First-principles data

1. Bi₄Si₃Se₁₂ in I4̄3d: HSE06 theoretical band gap 1.8 eV
2. PtMoO₄ in C2/c: r2SCAN+U magnetic moment 0.0 μB per atom